r2SCAN with HSE06 band edges run on MgZn3Se4 [P-43m], interstitial P, an ordered alloy, in the growth that favours it most, with chemical potentials relative to the elements of 0 eV for P (remark: a lower state may be missing; the guest may have taken a host atom's site; an unsure finite-size correction; not checked against measurements) finished: ΔEf(q = +3) with the Fermi energy at the VBM = 1.14 eV
r2SCAN+rVV10 with HSE06 band edges run on rhombohedral Bi2Se3, Pd in an interstitial position, best-case growth conditions for incorporation, μ_Pd = -0.36 eV with the elemental standard state as zero (remark: a lower state may be missing; not checked against measurements) finished: ΔEf(q = +3) with the Fermi energy at the VBM = 0.27 eV, ΔEf(q = +2) with the Fermi energy at the VBM = 0.27 eV, ΔEf(q = +1) with the Fermi energy at the VBM = 0.50 eV, ΔEf(q = 0) with the Fermi energy at the VBM = 0.95 eV, formation energy with the Fermi level at midgap = 0.90 eV